At the r²SCAN level, monoclinic Li2V6O13 (space group C2/m) shows a formation energy of -2.57 eV atom⁻¹.

At the r²SCAN level, orthorhombic Zr3ZnS (space group Cmcm) shows a formation energy of -0.88 eV atom⁻¹.

According to r²SCAN, CeCuSi (space group P63/mmc) has a formation energy of -0.64 eV atom⁻¹.

According to r²SCAN, tetragonal CaWO4 (space group I41/a) has a formation energy of -2.88 eV atom⁻¹. Experimentally, CaWO4 (I41/a) has a formation enthalpy of -1624 kJ/mol (298 K).

At the r²SCAN level, orthorhombic Y2Ir (space group Pnma) shows a formation energy of -0.74 eV atom⁻¹.

According to r²SCAN, Na2Sb2(C2O4)F6 (space group C2/c) has a formation energy of -2.10 eV atom⁻¹.

At the r2SCAN+U level, BiCu6O8Br (space group Fm-3m) shows a formation energy of -0.90 eV atom⁻¹.

According to r2SCAN+rVV10, tetragonal Hg3BeTe4 (space group I-42m) has a formation energy of -0.22 eV atom⁻¹.